DFT results

* wurtzite GaN [P6₃mc, no. 186], Ru_Ga defect: r2SCAN with HSE06 band edges + a polaron self-interaction correction (remark: less sure for a partly filled d or f shell; the host's gap may be too narrow) (+/0) level relative to the valence band maximum 2.36 eV, (+/0) level's depth below the conduction band minimum 0.86 eV
* Co₂CaSi₂ [I4/mmm, no. 139]: r2SCAN + Boltzmann transport (remark: this method missed its lab check) a-axis phonon-limited resistivity at 295 K 13.9 μΩ-cm, phonon-limited electrical resistivity along c at 295 K 8.27 μΩ-cm, average electrical resistivity over crystal directions at 295 K, phonon scattering only 11.3 μΩ-cm
* Ru(0001), with a quarter layer of O in hcp hollows (2×2), Cl atom (in Cl4Mo; bonded to Mo) of reacted MoCl5 (split into Cl4Mo (on Ru) and Cl (on Ru)), coverage 0.99 per nm²: r2SCAN on r2SCAN+rVV10 geometries (remark: other products may be lower) Q_Bader of Cl (ground state) -0.48 e, QTAIM charge of Cl in the presence of the core hole, including the hole's charge 0.02 e, number of electrons gained by the adsorbate on core-hole formation from Bader analysis, which overestimates the charge transfer 0.90
* Si [Fd-3m], ordered alloy with Ge on 1 of 2 Si sites, neutral SiGe cell of symmetry F-43m: GGA-PBEsol mean a-axis lattice parameter in terms of the host cell 5.541 angstrom
* trigonal NbLiO₃, Si_Li defect, μ_i = μ_i(pure element) for every species: HSE (remark: not checked against measurements) defect formation energy at mid-gap -2.68 eV, favored charge state for the Fermi level at the gap center 3 e, formation energy at the VBM for charge state +3 -10.52 eV, formation energy at the VBM for charge state +1 -1.62 eV
* gaseous PtOBr⁻, triplet, anion of: bromooxoplatinum: B2GP-PLYP-D3(BJ)//ωB97X-D3(BJ) (remark: the singlet is spin-contaminated, so the true gap is probably about twice this) E(singlet) − E(triplet) 0.29 eV
* gas-phase dissociation Si2H5(NiPr2) → SiH3SiH2NCH(CH3)2 + iPr, parent molecule: (diisopropylamino)disilane: PBE0-D3(BJ)//ωB97X-D3(BJ) (remark: not checked against measurements) D_0 3.24 eV
* the aqueous oxidation of the Si-Si bond of SiH2F-SiH3 (a cluster model of silicon) by peracetic acid, 3 further explicit waters, etchant at 1 mol/L, multistep oxidation: PBE0-D3(BJ)/SMD//B3LYP-D4 (remark: this method missed its lab check; the change with temperature is unreliable) base-10 logarithm of the per-bond Eyring rate in s⁻¹ at 80 °C and an etchant concentration of 1 mol L⁻¹ 2.3
* surface-bound CH₃CH₂CH₂ on silicon-terminated tetragonal WSi₂(112): r2SCAN+rVV10//rev-vdW-DF2 (remark: the same calculation in rev-vdW-DF2 missed its lab check) formation energy relative to CH₄(g) and H₂(g) 0.82 eV
* Al-terminated θ-CuAl2(110) / 4 atomic planes of Mo2N (fcc metal with ordered N in half of its octahedral holes)(001) / Al-terminated θ-CuAl2(110) junction, layers given from bottom to top, coincidence supercell of 5:6:5 surface cells, strain ≤ 3.2%, close-packed directions rotated by 16° then 16° from one crystal to the next: r²SCAN (remark: an idealized interface; a lower structure may exist) CuAl₂/Mo₂N interfacial spacing (CuAl₂ underneath) 2.02 angstrom, shortest Al-N distance across the bottom Mo₂N/CuAl₂ interface 2.03 angstrom, shortest Al-Mo distance across the bottom Mo₂N/CuAl₂ interface 2.58 angstrom, shortest Cu-N distance across the bottom Mo₂N/CuAl₂ interface 2.70 angstrom, shortest Cu-Mo distance across the bottom Mo₂N/CuAl₂ interface 2.65 angstrom
* CH3-terminated a-SiO₂ (a proxy for SiOCH, with Si-CH₃ and OH coverages of 2.8 and 1.4 nm⁻², respectively) holding the species formed in O-H* + MoF₆ → O-MoF₅* + HF, reaction MoF5* + H2 → MoHF4* + HF, supercell area 1.45 nm², p_gas = 10 Pa: transition-state theory on optB88-vdW//r2SCAN+rVV10 (remark: not checked against measurements; one patch of a glass that a learned potential made; the slab may have a lower form) Arrhenius activation energy referenced to the adsorbed state at 250 °C 1.70 eV, common logarithm of the forward reaction rate coefficient (per second, from the adsorbed state) at 250 °C -6.8, log10(k_−1/s⁻¹) for the reverse step at 250 °C 7.3, Arrhenius activation energy for desorption of the gaseous product at 250 °C 0.45 eV, log10[k_des(product) (s⁻¹)] at 250 °C 11.5, decadic logarithm of the reaction probability per incident molecule at 250 °C -18.6
* gas-phase dissociative electron attachment e⁻ + Te(iPr)F → Te(iPr) + F⁻: r2SCAN-D4//ωB97X-D3(BJ) (remark: not checked against measurements; a structure keeps a stray imaginary mode) reaction threshold energy from thermochemistry at 0 K 0.28 eV
* RhF₆ on Al/Rh-terminated RhAl(110): RPBE//rev-vdW-DF2 (remark: the same calculation in rev-vdW-DF2 missed its lab check on binding energies; some starts fell apart, so it may be short-lived) ΔG_ads (harmonic approximation, 200 °C, 10 Pa) -3.18 eV, ΔG_ads (harmonic approximation, 300 °C, 10 Pa) -2.95 eV, ΔG_ads (harmonic approximation, 400 °C, 10 Pa) -2.73 eV
* wurtzite AlN with Ca on 16.7% of the cation sites and Ti on 16.7% of the cation sites, stress-free, one quasi-random Al32Ca8Ti8N48 cell, single domain: HSE (remark: not checked against measurements) piezoelectric stress coefficient e33 1.30 C m⁻², piezoelectric stress coefficient e31 -0.63 C m⁻², piezoelectric stress coefficient e15 -0.27 C m⁻², effective thin-film piezoelectric coefficient e31,f -1.23 C m⁻²
* reaction between adsorbed CpTiCl3 and adsorbed AlCl₂ to form adsorbed CpTiCl2 and AlCl₃ on γ-TiAl(110) with Al termination: rev-vdW-DF2 (remark: this method missed its lab check; the program warned about an electronic state; the saddle is only one stage's, and another may be higher; a lower minimum lies just before the saddle; DFT didn't follow the whole path) energy barrier measured from the isolated adsorbed reactants 0.13 eV
* hydroxylated α-Al₂O₃(0001) (15.3 bridging OH/nm²), N atom (bonded to H, and to O of the surface; accepting 2 H bonds from O) of intact adsorbed NH, surface coverage 0.73 nm⁻²: r2SCAN on r2SCAN+rVV10 geometries (remark: at best metastable, as a reacted form is lower) Q_Bader of N (ground state) -0.72 e
* OH-terminated amorphous HfO₂ (6.7 OH nm⁻²), reaction O-H* + Ru(EtCp)2 → O-Ru(EtCp)* + EtCpH (Ru(EtCp)2 = bis(ethylcyclopentadienyl)ruthenium) at a full inhibitor layer of 3-hexyne (bound by hexyne + H* → C6H11*; 2.5 per nm²), less one molecule per cell,, 1.19 nm² supercell: optB88-vdW//r2SCAN+rVV10 (remark: not checked against measurements; crowded by its periodic images; from a constrained structure, not a true saddle; one patch of a glass that a learned potential made) activation energy E_a referenced to the adsorbed state 2.23 eV
* gas-phase reaction TaH3 → TaH2 + H: a collision-limit estimate on CCSD(T)//PBE0-D3(BJ) (remark: not checked against measurements; spin-orbit coupling is treated only roughly; the program warned about an electronic state) upper-limit estimate of log10(k_∞ / s⁻¹) at T = 200 °C -18.4, upper-limit estimate of log10(k_∞ / s⁻¹) at T = 300 °C -12.3, upper-limit estimate of log10(k_∞ / s⁻¹) at T = 400 °C -8.1
* β-ZrF₄(100) + 1 ZrF₄ unit, ligand transfer F* + Hacac → acac* + HF, which hands acac to the added Zr atom (originally bonded to 6 F), 1.54 nm² surface cell: rev-vdW-DF2//r2SCAN+rVV10 (remark: not checked against measurements) E_ads before reaction (negative = bound) -1.29 eV, overall reaction energy for the lowest-energy surface structure found, separated reactants to separated products -0.71 eV
* gas-phase negative ion formation via e⁻ + SnClBr₃ → SnBr₃⁻ + Cl: CCSD(T)//ωB97X-D3(BJ) (remark: not checked against measurements) reaction threshold energy from thermochemistry at 0 K -0.56 eV
* amorphous In-Ga-Zn oxide (In:Ga:Zn = 3:1:2), O atom (bonded to 3 In and 1 Zn; 3.67 Å from the defect) at interstitial H (charge +1; as a hydroxyl; nearest metals In at 2.4 Å, In at 2.6 Å, In at 2.8 Å, In at 2.9 Å and In at 3.4 Å): r²SCAN (remark: such values missed their lab check; a learned potential made the glass) ¹⁷O quadrupole coupling C_Q (eQV_zz/h) 1.49 MHz, EFG asymmetry parameter η 0.77
* B on In's site in free-standing monolayer InSe: r2SCAN+rVV10 favoured charge state q for E_F in the middle of the gap 0.00 e
* the aqueous cleavage of the In-N bond of In(OH)2(H2O)-NHIn(OH)2(H2O) (a cluster model of InN) by HCl, 3 further explicit waters, etchant at 1 mol/L, its parts already together, a path on which the metal first binds the new group: ωB97M-V/C-PCM//B3LYP-D4 (remark: this method missed its lab check; no saddle was found, so a constrained structure stands in for it; includes the metal's uptake of water; the metal may hold too few waters; forms with a further bridge, which can be much lower, were left out) ΔG_TS1 relative to the sum of the isolated reactants (In–Cl bond making, T = 25 °C) -67.1 kJ/mol
* Pca2₁ ZrO₂ with Y on 12.5% and W on 6.25% of the cation sites, unstressed, disorder represented by a single Zr₂₆Y₄W₂O₆₄ quasirandom cell: r2SCAN+rVV10 mean BEC of Y 4.07 e, mean BEC of Zr 5.38 e, mean BEC of W 6.62 e, mean BEC of O -2.65 e
* NaBa2O [Cmme], r2SCAN structure, axes a < c < b: LAK (remark: without dispersion, so weakly bound layers or chains may lie too far apart) average Fermi velocity 4.72 ×10⁵ m/s
* gaseous IrF5I: ωB97M-V//ωB97X-D3(BJ) ground-state spin multiplicity (2S+1) 4
* the gas-phase reaction [ZnClBr]2 → 2 ZnClBr: PBE0-D3(BJ) (remark: not checked against measurements) reaction enthalpy for dissociation at 298 K 89.2 kJ/mol, molar reaction entropy Δ_rS_m at 298 K and 1 bar 147 J/(mol K)
* polar o-ZrO₂ with 6.25% of the cations replaced by Si, ε = -1% (biaxial), (111) film, Zr₃₀Si₂O₆₄ SQS supercell, uniform P reversal, oxygen moving across the cation planes via a Pbcm structure: r2SCAN+rVV10 (remark: not checked against measurements) activation barrier for ferroelectric switching 147.6 meV per formula unit, energy offset of the reversed-polarization state from the starting state, without dopant migration -4.5 meV per formula unit, half the switched polarization along c 79.2 μC/cm², out-of-plane P_s 46.9 μC/cm²
* the aqueous cleavage of the Si-N bond of SiF3-NHSi(OH)3 (a cluster model of silicon nitride) by HF2⁻, 3 further explicit waters, etchant at 1 mol/L, associative path: PBE0-D3(BJ)/SMD//B3LYP-D4 (remark: this method missed its lab check) Gibbs energy change ΔG for forming the prereaction complex from the separated reactants at 25 °C 6.0 kJ/mol, free-energy difference at 25 °C (first intermediate, an adduct, minus separated reactants) -21.3 kJ/mol, G(TS2) − G(separated reactants) for H transfer at 25 °C -2.3 kJ/mol, G(INT2, adduct) − G(separated reactants) at 25 °C -21.2 kJ/mol, ΔG‡ for Si-O bond formation via TS3 measured from the separated reactants at 25 °C -10.2 kJ/mol, ΔG(INT3, adduct) vs. separated reactants at 25 °C -53.8 kJ/mol
* F on Se's site in free-standing monolayer WSSe (Janus 2H): dielectric-dependent range-separated hybrid r2SCAN (remark: such values missed their lab check) (+/0) level relative to the valence band maximum 1.31 eV, (+/0) level's depth below the conduction band minimum 1.46 eV, (+1/0) charge transition level relative to the vacuum level -4.81 eV, (0/−) level relative to the valence band maximum 2.37 eV, (0/−) level's depth below the conduction band minimum 0.40 eV, (0/-1) charge transition level relative to the vacuum level -3.75 eV
* hydrolytic cleavage by H₃O⁺(aq) of the Si–O bond in Si(OH)F₂-OH, 3 extra explicit H2O, [etchant] = 1 M, associative pathway: DLPNO-CCSD(T)/CBS//B3LYP-D4 plus ωB97M-V/SMD solvation (remark: this method missed its lab check; probably too high, as the hydronium must stay beside the bond) Δ‡G at 25 °C (greatest increase from the reactants or any preceding local minimum) 63.5 kJ/mol, base-10 logarithm of the per-bond Eyring rate in s⁻¹ at 25 °C and an etchant concentration of 1 mol L⁻¹ 1.7
* beta-Si₃N₄, O_N defect, nitrogen site having 3 silicon neighbours, mean distance 1.74 Å, excess of spin-up over spin-down worth 1 μB at charge -2 and 0 μB at charge -3, charge -3 relaxed to a metastable form: r²SCAN (remark: it has rearranged away from the named sites; one charge is never the lowest (negative U); such energies were too low in their lab check) E_opt (vertical), electron photoionization to the conduction band from charge -3 1.67 eV, vertical photoluminescence energy for hole capture at charge -3 3.31 eV